First-principles data

Formula & Space group & System & Functional & Length of the most stretched Cu–Cu bond at 0% tensile strain [angstrom] & Length of the most stretched Cu–Cu bond at 1% tensile strain [angstrom] & Length of the most stretched Cu–Cu bond at 2.5% tensile strain [angstrom] & Length of the most stretched Cu–Cu bond at 5% tensile strain [angstrom] & Length of the most stretched Cu–Cu bond at 6.2% tensile strain [angstrom] & Length of the most stretched Cu–Cu bond at 7.5% tensile strain [angstrom] \\
\hline
Cu (copper) & No. 225 & ordered substitutional alloy with Te occupying 1/16 of the Cu sites, neutral Im-3m Cu$_{15}$Te cell, [110] uniaxial tensile loading, all other stresses relaxed to zero & r2SCAN meta-GGA & 2.500 & 2.530 & 2.575 & 2.659 & 2.704 & 2.749 \\